Computed values

PdPtAgBi [F-43m] by r2SCAN → density of states at the Fermi level 0.43 per eV per atom
As2 Fe1 Zr1 [P4/nmm] by HSE06 → calculated bandgap energy 0.00 eV
Ir1 Ni1 Sc2 [P4/mmm] by r2SCAN → absorption cross section per unit volume of a small sphere in water from 400 to 700 nm 21 μm²/μm³, absorption cross section per unit volume of a small sphere in water from 700 to 1350 nm 5.7 μm²/μm³
K2LaCeTe4 [P2/m] by r2SCAN+rVV10 shifted to the HSE06 gap → refractive index at 589 nm normal to the ab plane 2.34, b-axis refractive index at 589 nm 2.52, index of refraction for a-polarized light (589 nm) 2.53
In2Sn2S5 [C2/m] by r2SCAN+rVV10 → ⟨V_Bader⟩(In) 20.1 Å3, ⟨V_Bader⟩(Sn) 24.6 Å3, ⟨V_Bader⟩(S) 31.8 Å3
B1 La3 N3 [P4/mmm] by r2SCAN → nearest-neighbour bond length d(B–N) 1.40 Å, nearest-neighbour bond length d(La–N) 2.42 Å
Cl8 Cr1 Pb2 Sr1 [P2/m] by r2SCAN+U+rVV10 → occupied Cl 3p band centre relative to the VBM -3.44 eV
Ag1 Rh1 S4 Sn1 [Imma] by r2SCAN → ratio of bulk modulus to shear modulus 2.54, longitudinal acoustic velocity 4.98 km s⁻¹, transverse acoustic velocity 2.53 km s⁻¹, Debye-averaged speed of sound 2.84 km s⁻¹, Debye characteristic temperature 310 K, κ_min 0.75 W/(m K)